compound  symmetry  system  theory  E_vac − E_F [eV]
InRhTb(0001)  P-62m, No. 189  Rh2In3 termination above Tb3Rh  r2SCAN  4.1
SnRuMn2(101)  I-4m2, No. 119  a half layer of Mn termination above Sn  r2SCAN  3.9
HoPt2  Fd-3m  (110) surface, ending in HoPt over Pt  r2SCAN  3.4
YbPo(100)  Fm-3m, No. 225  YbPo termination above YbPo  r2SCAN+rVV10  2.9